orthorhombic Zr₄TiGa₃ (space group Pmm2)
functional: r²SCAN
states at the Fermi level per eV per atom of its element (Zr 4d): 1.07
states at the Fermi level per eV per atom of its element (Ti 3d): 1.02
states at the Fermi level per eV per atom of its element (Ga 4s): 0.008
states at the Fermi level per eV per atom of its element (Ga 4p): 0.23

monoclinic KAg₃Po₂ (space group C2/m)
functional: r2SCAN+rVV10
states at the Fermi level per eV per atom of its element (Ag 4d): 0.004
states at the Fermi level per eV per atom of its element (Po 6p): 0.035

Ba2PdAl2 (space group R-3m)
functional: r²SCAN
states at the Fermi level per eV per atom of its element (Ba 5d): 0.88
states at the Fermi level per eV per atom of its element (Pd 4d): 0.16
states at the Fermi level per eV per atom of its element (Al 3p): 0.34

TbRuGe (space group Pnma)
functional: r²SCAN
states at the Fermi level per eV per atom of its element (Tb 5d): 0.68
states at the Fermi level per eV per atom of its element (Ru 4d): 0.87
states at the Fermi level per eV per atom of its element (Ge 4s): 0.022
states at the Fermi level per eV per atom of its element (Ge 4p): 0.48